Computed values

perturbation theory (r²SCAN) predicts that AlSe [#194] has a clamped-ion permittivity ε_∞ used for AMSET transport calculations of 5.9.
perturbation theory (r²SCAN) gives Rb2Zn5As4 [#63] a clamped-ion permittivity ε_∞ used for AMSET transport calculations of 12.0.
perturbation theory (r²SCAN) gives LiAlTe2 [#122] a clamped-ion permittivity ε_∞ used for AMSET transport calculations of 5.6.
perturbation theory (r²SCAN) gives In2AlP3 [I-4m2] a clamped-ion permittivity ε_∞ used for AMSET transport calculations of 8.7.
perturbation theory (r²SCAN) gives GaAl3As4 [P-43m] a clamped-ion permittivity ε_∞ used for AMSET transport calculations of 9.0.
perturbation theory (r²SCAN) gives Mg2NbN3 [#15] a clamped-ion permittivity ε_∞ used for AMSET transport calculations of 6.0.
perturbation theory (r²SCAN) gives BaIn2As2 [#10] a clamped-ion permittivity ε_∞ used for AMSET transport calculations of 12.1.
perturbation theory (r²SCAN) gives Ga2GeTe [#122] a clamped-ion permittivity ε_∞ used for AMSET transport calculations of 13.6.
perturbation theory (r²SCAN) gives WTeS [#164] a clamped-ion permittivity ε_∞ used for AMSET transport calculations of 12.7.
r²SCAN gives WTeSe [#164] (temperature: 900, carriers: electrons, doping: 19) a clamped-ion permittivity ε_∞ used for AMSET transport calculations of 12.8.
perturbation theory (r²SCAN) predicts that K3P [#194] has a clamped-ion permittivity ε_∞ used for AMSET transport calculations of 5.8.
perturbation theory (r²SCAN) gives Ag2CdSiTeS3 [#8] a clamped-ion permittivity ε_∞ used for AMSET transport calculations of 6.7.
perturbation theory (r²SCAN) gives ordered AgIn0.5Al0.5Se2 [#82] (temperature: 600, bands: hse06, carriers: holes, doping: 19) a clamped-ion permittivity ε_∞ used for AMSET transport calculations of 7.0.
perturbation theory (r²SCAN) gives In2TeSe4 [#12] (temperature: 300, bands: hse06, carriers: electrons, doping: 19) a clamped-ion permittivity ε_∞ used for AMSET transport calculations of 8.9.
perturbation theory (r²SCAN) predicts that ZnAl2GeN4 [I-42m] has a clamped-ion permittivity ε_∞ used for AMSET transport calculations of 4.9.
perturbation theory (r²SCAN) gives chalcopyrite MgSiP2 a clamped-ion permittivity ε_∞ used for AMSET transport calculations of 7.7.
perturbation theory (r²SCAN+U) predicts that Sc2TiO5 [#36] has a clamped-ion permittivity ε_∞ used for AMSET transport calculations of 4.4.
perturbation theory (r²SCAN) gives Mg2SnGeN4 [Pc] (temperature: 300, bands: hse06, carriers: electrons, doping: 19) a clamped-ion permittivity ε_∞ used for AMSET transport calculations of 5.1.
perturbation theory (r²SCAN) predicts that Ga2TeS2 [I41md] has a clamped-ion permittivity ε_∞ used for AMSET transport calculations of 6.0.
perturbation theory (r²SCAN) predicts that Al4Sb3As [P-43m] has a clamped-ion permittivity ε_∞ used for AMSET transport calculations of 9.8.
perturbation theory (r²SCAN) gives InSiTe3 [P-31m] a clamped-ion permittivity ε_∞ used for AMSET transport calculations of 11.0.
perturbation theory (r²SCAN) gives cubic antiperovskite Mg3SbN a clamped-ion permittivity ε_∞ used for AMSET transport calculations of 10.4.
perturbation theory (r²SCAN) predicts that CdGaSbTe [#29] (temperature: 600, bands: hse06, carriers: holes, doping: 19) has a clamped-ion permittivity ε_∞ used for AMSET transport calculations of 10.3.
perturbation theory (r²SCAN) predicts that imiterite (Ag2HgS2) [P21/c] has a clamped-ion permittivity ε_∞ used for AMSET transport calculations of 9.3.